Computed values

## reaction Ni(tmeda)Cl* + Al(CH3)3Cl* → Ni(tmeda)(CH3)Cl* + Al(CH3)2Cl* on Al/Ni-terminated NiAl(110), tmeda: tetramethylethylenediamine
harmonic transition-state theory on r2SCAN+rVV10//rev-vdW-DF2 results
remark: the same calculation in rev-vdW-DF2 missed its lab check on barriers; the barrier may be far too high, as the path may not begin at the reactant's lowest pose; only an estimate, as no saddle converged; further bonds break past the saddle
log10 of the forward rate constant in s⁻¹ (200 °C, per site at unit coverages): -12.5
log10 of the forward rate constant in s⁻¹ (300 °C, per site at unit coverages): -8.0
log10 of the forward rate constant in s⁻¹ (400 °C, per site at unit coverages): -4.9

## reaction Ta(Cp)* → Ta* + (Cp)* on Al-terminated Al3Ta(110)
harmonic transition-state theory on r2SCAN+rVV10//rev-vdW-DF2 results
remark: the same calculation in rev-vdW-DF2 missed its lab check on barriers
log10 of the forward rate constant in s⁻¹ (200 °C): -18.6
log10 of the forward rate constant in s⁻¹ (300 °C): -13.1
log10 of the forward rate constant in s⁻¹ (400 °C): -9.2
log10 of the backward rate constant in s⁻¹ (300 °C, per site at unit coverages): 8.0

## copper–ligand bond scission Cu(CH3C(O)CHC(CH2)O)* → Cu* + CH3C(O)CHC(CH2)O* on Al-terminated θ-CuAl2(001)
harmonic transition-state theory on optB88-vdW//rev-vdW-DF2 results
remark: the same calculation in rev-vdW-DF2 missed its lab check on barriers
log10 of the forward rate constant in s⁻¹ (200 °C): 10.4
log10 of the forward rate constant in s⁻¹ (300 °C): 10.8
log10 of the forward rate constant in s⁻¹ (400 °C): 11.1

## elementary step TiHCl3* → TiCl3* + H* on the Al-terminated (110) surface of γ-TiAl
harmonic transition-state theory on optB88-vdW//rev-vdW-DF2 results
remark: the same calculation in rev-vdW-DF2 missed its lab check on barriers
log10 of the forward rate constant in s⁻¹ (200 °C): 8.0
log10 of the forward rate constant in s⁻¹ (300 °C): 9.0
log10 of the forward rate constant in s⁻¹ (400 °C): 9.7
log10 of the backward rate constant in s⁻¹ (300 °C, per site at unit coverages): 8.4